{"formula": "(1 1 0)-oriented Al2PAs surface", "sg": "I-42d", "case": "3.9 Å thin film", "xc": "GGA-PBEsol", "electron affinity [eV]": 3.83}
{"formula": "Ta2N", "sg": "P-31m", "case": "Ru_Ta, 1 out of 18", "xc": "r²SCAN", "density of states within about 0.4 eV of the Fermi level [states/eV per atom]": 0.400}
{"formula": "BaSrCuGe", "sg": "R3m", "xc": "r²SCAN", "volume [Å³ per atom]": 35.6}
{"formula": "MgCu2Zn4", "sg": "R-3m", "case": "(0001) surface, 6.2 Å film", "xc": "mBEEF", "work function [eV]": 4.28}